| Crystal | Symmetry | System | Method | Remark | Result |
|---|---|---|---|---|---|
| alpha-quartz silica | P3221 | osmium incorporated on the silicon sublattice (OsSi), net spin 0 μB at charge 0 and 1 μB at charge -1, in a metastable form at charge -1 | HISS | the spin is unsure; a lower electronic state was found | mass-weighted atomic displacement between the relaxed 0 and -1 charge states 5.93 amu^½ Å; max. atomic displacement, 0/-1 0.55 Å |
| encounter complex in the gas-phase protolytic reaction of MoOF4 with CH3OH yielding MoO(CH3O)F3 and HF | - | singlet | ωB97X-D3(BJ) | - | entropy change from the isolated reactants at 298 K and 1 bar -143.6 J/(mol K); Hirshfeld partial charge summed over the first reactant's atoms -0.17 e |
| aqueous etch step in which water, assisted by NH3, cleaves the Si-Si bond of the Si cluster model Si(OH)3-SiH3 | - | 3 further explicit waters, etchant at 1 mol/L, associative path | B3LYP-D4/C-PCM | this method missed its lab check | Gibbs free energy rise ΔG (25 °C, between the two barrier-defining points of ωB97M-V) 63.0 kJ mol⁻¹ |
| the reaction Mo(NH3)F* → MoF* + NH3* on Mo/N-terminated β-Mo2N(001) | - | - | r2SCAN+rVV10//rev-vdW-DF2 | this method puts whole depositions too far uphill; the program warned about an electronic state | Δ_rE for separately adsorbed species -0.26 eV |